Task: estimate the HSE06, on the structure from r2SCAN+U result for MnZrO₃ [R3c, #161].
Answer: electronic part of the relative permittivity (εel) 4.34